Simulation summary

Compound	Symmetry	System	Method	Remark	Result
Ge6STe5	P1	-	PW91	-	hole mass (harmonic mean over directions) 0.159 m_e
lead zirconium titanium oxide Pb3ZrTi2O9	P4mm, No. 99	-1% (001) biaxial strain	PBE	-	hole mass (harmonic mean over directions) 0.496 m_e
theta-aluminium oxide	C2/m, No. 12	-	PBEsol	-	hole mass (harmonic mean over directions) 4.140 m_e
strontium cerate	P3m1, No. 156	-3% (0001) biaxial strain	PBEsol+U	doubtful	hole mass (harmonic mean over directions) 3.053 m_e
yttrium gallium aluminum nitride YGa2AlN4	P3m1, No. 156	-	r2SCAN	-	hole mass (harmonic mean over directions) 0.879 m_e
Ge2SeTe	Cm	+2% biaxial strain in the (010) plane, other dimensions held	GLLB-SC	-	hole mass (harmonic mean over directions) 0.306 m_e
ordered Sn0.5Si0.5O2	Cmmm, No. 65	+1% (010) biaxial strain	PBEsol	-	hole mass (harmonic mean over directions) 1.345 m_e
ordered Mg0.5Zn0.5SiO3	R3, No. 146	under uniaxial strain of -2.4% in the [11-20] direction	PBEsol	doubtful	hole mass (harmonic mean over directions) 1.934 m_e
Al6AsSb5	Cm	-	PBE+D3	-	hole mass (harmonic mean over directions) 0.187 m_e
WO3	Pm-3m	-0.5% biaxial strain in the (001) plane	PBE	doubtful	hole mass (harmonic mean over directions) 1.738 m_e
strontium lead titanium oxide Sr2PbTiO6	P4/mmm, No. 123	-	PBEsol	doubtful	hole mass (harmonic mean over directions) 0.529 m_e
ScSi2TaO8	I-4m2, No. 119	-	LDA	-	hole mass (harmonic mean over directions) 2.407 m_e; shear modulus (Hill average) 115.3 GPa; Young's modulus (Hill average) 299.2 GPa; elastic constant C11 454.3 GPa; elastic constant C12 88.40 GPa